Relaxed structures from a DFT study of these cases:
- C on O's site with added F near the interface of amorphous Al2O3 on amorphous InGaZnO4
- C on O's site near the interface of amorphous Al2O3 on amorphous InGaZnO4

They can include metastable forms and reference structures, such as a clean host or a free molecule. Learned potentials proposed many of the starting structures, and made any amorphous part.

A periodic cell (Al52CFGa20In20O157Zn20, charge +5), relaxed in r2SCAN:
271
Lattice="11 0 0 0 11 0 0 0 25.6374" pbc="T T T"
O 7.553 9.473 0.246
Ga 8.316 3.75 0.295
O 0.277 9.92 0.267
In 2.611 3.934 0.513
Zn 7.001 0.266 0.741
Zn 3.59 0.485 0.704
O 5.687 7.173 0.669
In 9.397 9.087 1.025
Ga 5.715 5.29 1.067
O 8.999 5.298 1.148
In 3.583 7.485 1.111
O 5.88 3.243 1.178
In 10.957 6.145 1.174
O 1.404 7.709 1.189
O 3.864 5.347 1.429
O 9.121 2.637 1.573
Zn 0.005 2.929 1.641
O 3.203 2.166 1.724
O 3.284 9.853 1.728
O 0.464 1.001 1.774
Zn 1.418 9.625 1.861
O 0.96 4.485 2.224
O 5.74 0.275 2.406
O 8.697 10.67 2.381
Ga 5.556 2.116 2.521
O 9.613 7.574 2.556
O 6.408 5.595 2.874
Zn 8.43 5.889 2.93
Ga 10.272 0.373 2.989
O 4.28 7.721 3.132
Zn 8.649 2.941 3.369
Ga 2.773 2.047 3.488
O 0.282 9.773 3.479
In 4.238 9.914 3.568
O 6.994 2.152 3.765
O 0.969 6.745 3.833
O 4.506 2.777 3.932
Zn 4.91 4.766 3.88
Ga 1.348 4.914 3.987
Ga 10.654 8.034 4.012
In 7.313 10.954 4.078
O 9.366 4.454 4.32
Zn 2.812 7.175 4.251
In 6.042 7.369 4.262
O 9.954 1.509 4.4
O 2.926 0.483 4.468
O 1.577 3.022 4.451
O 3.164 5.245 4.624
O 5.971 9.434 4.588
O 7.972 6.941 4.929
Zn 1.482 10.197 4.944
O 2.884 8.887 5.139
Zn 10.736 3.197 5.326
Ga 5.818 2.503 5.388
O 8.709 10.036 5.402
O 6.171 4.337 5.488
O 6.705 0.993 5.942
In 8.217 5.063 5.926
O 10.677 8.215 5.856
O 0.783 4.856 5.973
O 5.121 6.904 6.141
In 9.73 0.56 6.334
In 2.721 3.967 6.318
Zn 2.872 0.901 6.575
O 4.269 2.388 6.563
In 8.617 8.269 6.568
O 0.74 10.789 6.644
Zn 0.248 6.513 6.702
In 3.836 8.292 6.897
O 9.797 2.621 6.993
Zn 5.682 5.411 7.253
O 9.349 6.341 7.349
O 4.153 10.453 7.278
O 1.787 2.411 7.375
O 1.732 7.626 7.571
Ga 0.731 9.218 7.621
In 6.378 10.8 7.567
O 7.403 4.441 7.788
O 7.04 8.816 7.846
O 3.984 4.572 7.979
O 8.462 0.44 8.058
In 8.091 2.564 8.431
Ga 4.47 2.654 8.432
O 6.1 1.828 8.627
In 0.243 3.035 8.585
O 10.116 9.098 8.575
Zn 8.53 5.537 8.981
O 4.096 8.284 9.042
O 1.919 9.777 9.139
Ga 3.841 10.213 9.118
O 5.863 6.093 9.349
O 3.39 1.217 9.394
O 9.505 3.863 9.563
Zn 2.185 7.688 9.553
Ga 4.29 5.274 9.725
In 6.245 8.117 9.668
O 10.868 1.331 9.818
O 5.64 10.309 9.788
Zn 1.46 0.392 9.944
In 9.358 10.911 9.857
O 1.663 3.905 9.976
Ga 10.008 7.966 10.06
O 8.38 7.075 10.206
O 4.42 3.497 10.289
O 0.488 6.94 10.306
Zn 6.222 1.117 10.464
O 8.112 1.513 10.524
Ga 2.824 2.637 10.633
O 3.179 6.301 10.835
O 9.831 9.428 11.25
In 9.346 2.864 11.514
In 1.039 5.299 11.455
O 2.154 1.261 11.703
O 3.112 9.336 11.731
Zn 3.861 0.07 11.915
Ga 4.024 7.645 11.908
Zn 8.019 6.389 12.024
O 5.836 7.967 11.954
O 5.251 1.382 12.059
O 0.117 3.553 12.268
O 8.246 4.548 12.348
O 9.963 1.166 12.834
O 5.37 4.944 12.844
O 3.283 3.928 12.876
C 4.325 4.454 12.871
Ga 0.775 1.179 12.995
Ga 9.803 9.02 13.059
O 8.256 7.923 13.172
O 0.477 8.196 13.362
Ga 2.175 9.065 13.39
O 0.761 5.534 13.531
O 3.221 7.365 13.481
Ga 6.099 1.219 13.639
Ga 6.566 8.547 13.68
F 3.924 0.266 13.867
O 7.551 2.318 13.898
O 1.361 10.7 13.947
Al 8.03 4.053 14.015
Al 0.247 3.934 14.081
O 6.474 10.397 14.162
O 1.264 2.431 14.276
Zn 3.144 1.788 14.604
Al 0.626 6.896 14.595
O 9.523 9.979 14.564
In 9.21 1.065 14.835
O 9.588 3.733 14.783
O 7.427 5.487 14.908
O 2.967 9.148 15.14
O 5.766 7.671 15.174
Al 3.588 7.46 15.336
O 4.139 5.708 15.41
O 5.41 1.503 15.463
O 10.137 7.179 15.477
O 1.932 6.706 15.71
Al 1.857 10.347 15.747
O 3.242 3.321 15.809
Al 5.828 5.771 15.79
O 0.797 4.209 15.94
Al 6.238 10.955 15.901
Al 8.569 6.493 16.04
Al 9.82 8.941 15.974
Al 2.544 5.022 16.065
O 2.247 0.984 16.25
Al 1.261 2.46 16.213
O 7.904 0.29 16.34
O 8.203 8.276 16.341
O 10.526 1.872 16.367
O 0.385 9.642 16.467
Al 4.747 2.788 16.578
Al 9.776 3.524 16.693
O 5.848 4.135 16.689
O 5.486 9.72 16.825
Al 6.541 8.244 16.948
O 8.952 5.107 17.085
O 8.099 2.78 17.241
O 6.761 6.407 17.27
O 3.941 7.638 17.294
Al 7.343 4.332 17.608
O 2.696 10.168 17.677
O 2.55 5.153 17.84
Al 7.943 1.155 17.893
Al 4.144 9.27 17.892
O 4.291 1.939 18.009
O 1.534 2.554 18.068
Al 0.948 9.562 18.193
Al 2.638 1.019 18.252
Al 2.749 6.826 18.364
O 10.335 3.49 18.489
O 6.475 0.52 18.633
O 1.397 7.913 18.572
Al 1.214 4.302 18.715
O 6.774 8.48 18.717
O 10.236 9.091 18.735
Al 10.902 1.802 18.847
O 0.906 0.232 18.887
O 9.365 0.835 18.856
O 0.155 5.712 18.924
Al 7.251 6.782 19.169
O 7.519 4.731 19.308
Al 9.496 5.022 19.288
O 8.986 6.797 19.314
Al 10.729 7.412 19.334
Al 5.129 1.478 19.554
O 4.556 9.312 19.647
Al 6.386 9.925 19.838
Al 9.493 10.301 19.762
O 3.354 0.839 19.947
O 3.484 6.707 19.967
O 5.974 6.355 20.324
O 1.943 4.218 20.38
O 0.497 1.931 20.545
O 6.032 2.777 20.476
O 7.988 10.181 20.552
Al 1.006 0.192 20.816
Al 6.172 4.6 20.815
Al 4.87 7.725 20.768
O 5.595 0.316 20.908
O 2.051 9.726 20.861
O 9.816 4.67 20.992
Al 3.765 10.393 21.022
Al 2.993 5.466 21.112
O 0.121 7.44 21.057
O 10.448 10.428 21.179
O 6.235 8.739 21.459
Al 1.368 3.011 21.56
O 4.422 4.556 21.661
Al 1.669 8.159 21.815
Al 6.636 1.631 21.863
Al 0.097 5.766 21.889
O 3.643 8.284 22.017
O 1.876 6.286 22.201
Al 7.604 9.597 22.183
O 8.294 2.333 22.285
O 7.213 4.855 22.309
Al 8.885 4.182 22.432
O 1.053 0.456 22.609
O 2.746 2.447 22.554
O 0.517 4.013 22.69
O 3.901 10.919 22.806
Al 10.628 10.242 22.95
O 7.01 0.09 23.044
Al 4.188 3.37 22.957
O 9.08 9.072 23.038
O 9.802 5.917 23.139
O 5.64 2.382 23.16
O 0.786 8.846 23.316
Al 2.524 0.851 23.369
O 5.037 6.442 23.591
Al 6.595 5.766 23.71
Al 4.155 7.914 23.656
Al 9.293 7.45 23.791
Al 5.382 10.826 23.794
Al 8.736 1.713 23.903
O 10.036 0.541 24.244
O 9.361 3.53 24.234
O 7.592 7.162 24.22
O 5.371 9.116 24.271
Al 0.14 3.956 24.371
O 4.101 3.487 24.724
O 2.852 8.049 24.816
O 2.188 0.528 25.027
Al 5.749 2.634 25.038
Al 1.065 8.388 25.044
O 6.73 4.619 25.104
O 7.527 1.956 25.203
Al 6.556 8.21 25.22
O 5.233 0.805 25.287
O 1.036 5.168 25.262
O 10.286 7.652 25.263
O 0.665 2.602 25.383
Al 0.481 0.76 25.529

A periodic cell (Al52CFGa20In20O157Zn20, charge +3), relaxed in r2SCAN:
271
Lattice="11 0 0 0 11 0 0 0 25.6374" pbc="T T T"
O 7.557 9.466 0.23
O 0.284 9.898 0.248
Ga 8.318 3.73 0.303
In 2.595 3.894 0.547
Zn 6.987 0.251 0.737
Zn 3.59 0.485 0.718
O 5.706 7.162 0.689
In 9.404 9.067 1.006
Ga 5.7 5.264 1.074
In 3.584 7.469 1.095
O 5.846 3.21 1.188
O 9.019 5.259 1.171
In 10.983 6.114 1.208
O 1.408 7.697 1.174
O 3.849 5.339 1.392
O 9.114 2.594 1.561
Zn 10.997 2.879 1.657
O 3.297 9.854 1.741
O 0.459 0.954 1.768
O 3.189 2.136 1.775
Zn 1.433 9.614 1.847
O 0.989 4.408 2.234
O 5.761 0.27 2.385
O 8.736 10.623 2.377
O 9.653 7.541 2.503
Ga 5.579 2.1 2.562
O 6.396 5.525 2.858
Ga 10.311 0.296 3.019
Zn 8.456 5.832 2.956
O 4.28 7.686 3.093
Zn 8.684 2.876 3.374
Ga 2.785 1.99 3.548
O 0.337 9.716 3.49
In 4.243 9.86 3.592
O 7.021 2.126 3.79
O 0.994 6.646 3.755
Zn 4.922 4.719 3.94
O 4.519 2.696 4.002
Ga 1.379 4.821 4.024
Ga 10.696 7.952 3.965
In 7.343 10.939 4.065
Zn 2.837 7.085 4.208
In 6.095 7.332 4.16
O 9.402 4.381 4.325
O 9.967 1.444 4.407
O 2.94 0.416 4.528
O 1.571 2.947 4.496
O 6.037 9.382 4.472
O 3.171 5.171 4.651
O 8.033 6.838 4.814
Zn 1.505 10.064 5.019
O 2.916 8.775 5.136
Zn 10.749 3.141 5.34
O 8.729 10.008 5.381
Ga 5.825 2.465 5.46
O 6.192 4.291 5.459
O 10.666 8.102 5.779
O 6.625 0.896 5.925
In 8.236 4.992 5.928
O 0.789 4.807 6.006
O 5.251 6.894 6.022
In 9.776 0.495 6.358
In 2.728 4.019 6.52
In 8.649 8.182 6.473
Zn 2.952 0.857 6.589
O 4.341 2.496 6.747
Zn 0.238 6.473 6.747
O 0.754 10.708 6.677
In 3.816 8.057 6.899
O 9.826 2.572 6.992
Zn 5.662 5.364 7.19
O 9.318 6.259 7.348
O 4.178 10.346 7.251
O 1.901 2.332 7.512
In 6.438 10.639 7.535
O 1.686 7.599 7.587
O 7.364 4.319 7.737
O 7.088 8.654 7.73
O 3.744 5.339 7.779
Ga 0.79 9.229 7.785
O 8.499 0.351 8.038
In 8.083 2.465 8.454
Ga 4.475 2.228 8.601
In 0.214 3.05 8.596
O 10.135 9.034 8.628
O 6.175 1.594 8.686
Zn 8.415 5.463 8.992
O 4.164 8.165 8.983
Ga 3.941 10.037 9.118
O 1.954 9.7 9.221
O 5.959 5.964 9.351
O 3.588 0.856 9.542
O 10.95 1.244 9.646
O 9.393 3.795 9.565
Ga 4.236 5.357 9.573
Zn 2.176 7.617 9.566
In 6.35 7.982 9.612
O 5.833 10.067 9.703
Zn 1.647 0.513 9.798
In 9.465 10.861 9.847
O 4.21 3.499 9.916
O 1.488 4.084 9.877
Ga 10.009 7.92 10.137
O 8.377 7.025 10.229
O 0.506 6.965 10.434
Zn 6.409 0.757 10.507
O 8.211 1.423 10.529
O 3.244 6.408 10.778
Ga 2.655 3.053 10.881
O 9.775 9.393 11.297
O 2.063 1.403 11.595
In 9.266 2.892 11.558
In 1.151 5.369 11.626
O 3.257 9.434 11.797
Zn 3.737 0.302 11.949
Ga 4.074 7.662 11.93
O 5.404 1.232 11.986
O 5.899 7.891 12.014
Zn 7.933 6.421 12.078
O 10.989 3.66 12.291
O 2.801 4.13 12.342
O 8.161 4.567 12.398
O 5.42 5.033 12.418
O 9.986 1.199 12.866
Ga 0.811 1.256 12.999
C 5.054 4.192 13.079
Ga 9.792 9.049 13.117
O 8.263 7.924 13.263
O 0.486 8.277 13.429
Ga 2.209 9.106 13.36
O 3.187 7.396 13.475
Ga 5.933 1.292 13.706
O 0.59 5.622 13.652
Ga 6.556 8.572 13.715
F 3.765 1.294 13.785
O 7.495 2.319 13.913
Zn 3.096 3.136 13.903
O 1.442 10.769 13.882
Al 0.124 3.996 14.093
Al 7.965 4.047 14.057
O 6.366 10.398 14.189
O 1.179 2.538 14.29
O 9.5 10.016 14.616
Al 0.595 6.998 14.678
O 9.514 3.737 14.837
In 9.206 1.114 14.85
O 7.383 5.502 14.945
O 3.062 9.257 15.103
O 5.721 7.679 15.206
Al 3.605 7.525 15.319
O 4.092 5.749 15.423
O 5.501 1.484 15.571
O 10.131 7.253 15.596
Al 1.913 10.47 15.656
O 3.154 3.403 15.822
Al 5.777 5.77 15.822
O 1.932 6.812 15.759
Al 6.282 10.944 15.92
O 0.736 4.259 16.02
Al 2.487 5.112 16.114
Al 8.552 6.528 16.056
Al 9.796 9.018 16.072
Al 1.338 2.493 16.166
O 2.249 1.019 16.341
O 7.951 0.262 16.38
O 10.55 1.901 16.403
O 8.15 8.299 16.359
O 0.448 9.688 16.398
Al 4.672 2.744 16.519
Al 9.811 3.562 16.71
O 5.79 4.119 16.679
O 5.505 9.74 16.869
Al 6.495 8.235 16.968
O 8.924 5.135 17.114
O 8.095 2.801 17.248
O 6.709 6.402 17.305
O 3.954 7.672 17.322
Al 7.3 4.333 17.593
O 2.721 10.182 17.732
Al 7.939 1.182 17.894
O 2.533 5.208 17.879
Al 4.16 9.303 17.913
O 4.271 1.992 18.022
O 1.529 2.599 18.092
Al 0.976 9.598 18.116
Al 2.627 1.046 18.208
Al 2.74 6.88 18.375
O 10.317 3.517 18.513
O 1.379 7.956 18.582
O 10.196 9.113 18.61
O 6.475 0.546 18.653
Al 1.185 4.326 18.705
O 6.745 8.477 18.744
Al 10.909 1.819 18.799
O 0.883 0.231 18.883
O 9.356 0.864 18.866
O 0.127 5.745 18.902
Al 7.224 6.779 19.175
O 7.481 4.749 19.305
Al 9.47 5.047 19.261
O 8.96 6.825 19.328
Al 10.71 7.443 19.3
Al 5.115 1.513 19.54
O 4.559 9.338 19.677
Al 9.501 10.31 19.717
Al 6.387 9.95 19.835
O 3.339 0.876 19.945
O 3.47 6.736 19.979
O 1.903 4.249 20.388
O 5.96 6.371 20.359
O 0.482 1.929 20.532
O 6.017 2.799 20.488
O 8.001 10.175 20.538
Al 1.005 0.195 20.787
Al 6.161 4.614 20.821
Al 4.863 7.753 20.775
O 5.589 0.345 20.911
O 2.076 9.744 20.884
O 9.795 4.69 20.972
O 0.119 7.46 21.029
Al 3.767 10.45 21.002
Al 2.974 5.483 21.11
O 10.462 10.385 21.142
Al 1.345 3.014 21.545
O 6.226 8.764 21.483
O 4.398 4.569 21.674
Al 1.674 8.164 21.804
Al 6.621 1.651 21.861
Al 0.077 5.777 21.856
O 3.634 8.239 22.038
O 1.845 6.285 22.203
Al 7.612 9.607 22.172
O 8.287 2.335 22.283
O 7.208 4.85 22.32
Al 8.892 4.186 22.424
O 1.036 0.455 22.597
O 2.724 2.452 22.553
O 0.474 3.996 22.684
O 3.896 10.922 22.8
Al 10.63 10.232 22.924
O 7.009 0.094 23.042
Al 4.167 3.374 22.965
O 9.079 9.069 23.03
O 9.79 5.919 23.116
O 5.629 2.396 23.163
O 0.783 8.84 23.306
Al 2.509 0.848 23.361
O 5.037 6.418 23.648
Al 6.599 5.747 23.731
Al 4.155 7.891 23.665
Al 9.292 7.445 23.784
Al 5.376 10.807 23.784
Al 8.723 1.703 23.899
O 10.025 0.528 24.232
O 9.35 3.525 24.24
O 7.596 7.149 24.227
O 5.364 9.102 24.277
Al 0.134 3.935 24.374
O 4.076 3.458 24.737
O 2.847 8.042 24.811
O 2.189 0.523 25.023
Al 5.731 2.612 25.047
Al 1.058 8.366 25.034
O 6.728 4.6 25.124
O 7.514 1.942 25.199
O 10.291 7.629 25.249
Al 6.555 8.196 25.223
O 5.22 0.788 25.272
O 1.027 5.141 25.272
O 0.651 2.575 25.383
Al 0.475 0.735 25.522

A periodic cell (Al52CFGa20In20O157Zn20, charge +5), relaxed in HSE06:
271
Lattice="11 0 0 0 11 0 0 0 25.6374" pbc="T T T"
O 7.552 9.459 0.245
O 0.253 9.91 0.245
Ga 8.314 3.76 0.284
In 2.612 3.94 0.501
O 5.674 7.184 0.644
Zn 6.956 0.24 0.705
Zn 3.563 0.526 0.698
In 9.39 9.074 1.018
Ga 5.699 5.304 1.053
O 9.005 5.301 1.137
In 10.959 6.137 1.15
In 3.575 7.491 1.084
O 5.855 3.242 1.171
O 1.4 7.708 1.16
O 3.85 5.367 1.381
O 9.111 2.658 1.567
Zn 0.007 2.916 1.611
O 0.428 0.982 1.743
O 3.123 2.192 1.713
O 3.28 9.885 1.726
Zn 1.416 9.637 1.825
O 0.934 4.488 2.226
O 5.763 0.289 2.393
O 8.717 10.624 2.413
Ga 5.636 2.12 2.531
O 9.631 7.566 2.538
O 6.391 5.603 2.859
Zn 8.426 5.89 2.913
Ga 10.283 0.348 2.994
O 4.275 7.73 3.097
Zn 8.693 2.916 3.381
Ga 2.792 2.055 3.488
O 0.312 9.764 3.47
In 4.236 9.917 3.547
O 7.032 2.139 3.788
O 1.002 6.742 3.819
O 4.537 2.752 3.911
Zn 4.929 4.744 3.894
Ga 1.365 4.912 3.977
Ga 10.686 8.023 3.977
In 7.319 10.938 4.075
Zn 2.838 7.167 4.242
In 6.023 7.371 4.239
O 9.364 4.443 4.341
O 9.989 1.49 4.406
O 2.932 0.484 4.461
O 1.6 3.031 4.457
O 5.973 9.425 4.525
O 3.18 5.231 4.622
O 7.937 6.932 4.914
Zn 1.496 10.178 4.951
O 2.911 8.883 5.13
Zn 10.756 3.2 5.346
Ga 5.82 2.49 5.395
O 8.682 10.058 5.438
O 6.177 4.322 5.491
O 10.645 8.203 5.807
O 6.659 0.959 5.931
In 8.21 5.071 5.914
O 0.804 4.874 5.96
O 5.117 6.916 6.125
In 9.746 0.553 6.34
In 2.719 3.98 6.327
In 8.607 8.258 6.523
Zn 2.903 0.919 6.555
O 4.274 2.412 6.567
O 0.738 10.77 6.644
Zn 0.245 6.536 6.676
In 3.845 8.306 6.885
O 9.829 2.595 7.01
Zn 5.68 5.412 7.242
O 9.34 6.351 7.322
O 4.169 10.459 7.272
O 1.803 2.426 7.384
O 1.728 7.654 7.568
In 6.408 10.801 7.576
Ga 0.756 9.248 7.677
O 7.427 4.433 7.771
O 7.07 8.822 7.845
O 3.99 4.575 7.987
O 8.474 0.453 8.066
In 8.11 2.567 8.435
Ga 4.484 2.659 8.438
O 6.119 1.843 8.631
In 0.258 2.995 8.607
O 10.148 9.115 8.616
Zn 8.561 5.532 8.959
O 4.113 8.292 9.012
Ga 3.863 10.219 9.101
O 1.953 9.783 9.161
O 5.875 6.105 9.333
O 3.413 1.226 9.412
Zn 2.203 7.675 9.548
O 9.517 3.838 9.566
In 6.243 8.119 9.643
Ga 4.312 5.282 9.727
O 10.896 1.293 9.815
O 5.656 10.306 9.768
In 9.371 10.911 9.86
Zn 1.496 0.38 9.999
O 1.656 3.892 10.006
Ga 10.018 7.97 10.081
O 8.409 7.053 10.21
O 4.427 3.509 10.291
O 0.497 6.939 10.325
Zn 6.24 1.112 10.466
O 8.135 1.504 10.534
Ga 2.841 2.644 10.643
O 3.208 6.321 10.826
O 9.813 9.428 11.266
In 9.332 2.866 11.536
In 1.016 5.291 11.459
O 2.165 1.277 11.725
O 3.115 9.341 11.758
Ga 4.029 7.655 11.923
Zn 3.867 0.075 11.95
Zn 8.018 6.382 12.021
O 5.834 7.99 11.955
O 5.286 1.355 12.076
O 0.089 3.571 12.281
O 8.234 4.537 12.367
O 5.37 4.969 12.848
O 9.976 1.183 12.863
O 3.31 3.926 12.888
C 4.338 4.465 12.879
Ga 0.783 1.182 13.02
Ga 9.796 9.009 13.072
O 8.252 7.916 13.178
O 0.474 8.197 13.38
Ga 2.173 9.059 13.408
O 0.769 5.535 13.53
O 3.228 7.372 13.495
Ga 6.12 1.215 13.662
Ga 6.569 8.547 13.689
F 3.929 0.272 13.895
O 7.568 2.313 13.925
Al 8.037 4.05 14.036
O 1.366 10.7 13.961
Al 0.248 3.94 14.093
O 6.479 10.395 14.184
O 1.269 2.441 14.284
Zn 3.143 1.788 14.637
Al 0.625 6.888 14.601
O 9.523 9.973 14.575
In 9.215 1.054 14.85
O 9.594 3.759 14.802
O 7.426 5.478 14.93
O 5.782 7.668 15.185
O 2.955 9.141 15.155
Al 3.576 7.455 15.349
O 4.14 5.712 15.426
O 5.419 1.506 15.478
O 10.133 7.171 15.478
O 1.929 6.696 15.715
O 3.252 3.324 15.827
Al 5.828 5.775 15.804
Al 1.852 10.343 15.763
O 0.807 4.211 15.945
Al 6.24 10.958 15.921
Al 9.824 8.929 15.977
Al 2.547 5.018 16.078
Al 8.567 6.489 16.053
Al 1.251 2.465 16.223
O 7.904 0.3 16.349
O 2.23 0.985 16.263
O 10.517 1.881 16.362
O 8.212 8.269 16.36
O 0.382 9.635 16.477
Al 4.751 2.789 16.595
Al 9.768 3.526 16.703
O 5.845 4.138 16.705
O 5.487 9.714 16.831
Al 6.543 8.239 16.953
O 8.953 5.11 17.105
O 8.097 2.79 17.254
O 6.763 6.404 17.279
O 3.931 7.638 17.298
Al 7.341 4.341 17.616
O 2.691 10.167 17.677
O 2.54 5.156 17.85
Al 7.941 1.164 17.899
Al 4.14 9.268 17.89
O 4.283 1.935 18.017
O 1.527 2.555 18.074
Al 0.944 9.56 18.202
Al 2.631 1.017 18.257
Al 2.741 6.828 18.369
O 10.338 3.494 18.491
O 6.471 0.526 18.629
O 1.391 7.911 18.58
Al 1.203 4.305 18.718
O 6.759 8.471 18.721
O 10.236 9.091 18.741
O 0.902 0.233 18.887
O 9.366 0.839 18.854
Al 10.902 1.805 18.851
O 0.147 5.714 18.931
Al 7.245 6.777 19.177
O 7.511 4.737 19.314
Al 9.489 5.029 19.287
O 8.979 6.799 19.316
Al 10.722 7.413 19.338
Al 5.122 1.471 19.556
O 4.549 9.313 19.643
Al 6.377 9.922 19.838
Al 9.491 10.305 19.757
O 3.352 0.828 19.945
O 3.486 6.705 19.967
O 5.97 6.354 20.332
O 1.937 4.221 20.38
O 0.5 1.93 20.543
O 6.019 2.779 20.476
O 7.983 10.178 20.538
Al 0.997 0.191 20.814
Al 6.161 4.6 20.822
Al 4.869 7.727 20.764
O 5.595 0.318 20.905
O 2.036 9.723 20.855
O 9.806 4.671 20.989
Al 3.751 10.379 21.017
Al 2.988 5.469 21.111
O 0.11 7.438 21.058
O 10.437 10.435 21.175
O 6.229 8.749 21.447
Al 1.363 3.015 21.556
O 4.411 4.554 21.666
Al 1.655 8.158 21.809
Al 6.63 1.637 21.855
Al 0.088 5.764 21.88
O 3.638 8.298 22.003
O 1.868 6.292 22.189
Al 7.598 9.605 22.171
O 8.28 2.342 22.279
O 7.2 4.854 22.314
Al 8.875 4.191 22.43
O 1.041 0.449 22.603
O 2.731 2.444 22.554
O 0.51 4.019 22.679
O 3.888 10.923 22.792
Al 10.615 10.24 22.942
O 7.009 0.097 23.033
Al 4.179 3.358 22.95
O 9.068 9.071 23.024
O 9.793 5.917 23.126
O 5.625 2.366 23.155
O 0.771 8.844 23.305
Al 2.508 0.846 23.36
O 5.04 6.471 23.574
Al 4.153 7.937 23.642
Al 6.584 5.773 23.709
Al 9.289 7.451 23.777
Al 5.373 10.846 23.768
Al 8.719 1.718 23.892
O 10.015 0.54 24.223
O 9.349 3.535 24.222
O 7.59 7.164 24.208
O 5.373 9.136 24.251
Al 0.131 3.942 24.357
O 4.095 3.483 24.713
O 2.849 8.065 24.8
O 2.167 0.519 25.013
Al 5.739 2.632 25.034
Al 1.054 8.389 25.03
O 6.718 4.631 25.109
O 7.515 1.964 25.192
O 10.28 7.647 25.249
Al 6.549 8.213 25.196
O 5.218 0.807 25.272
O 1.03 5.137 25.261
O 0.638 2.583 25.356
Al 0.457 0.751 25.505
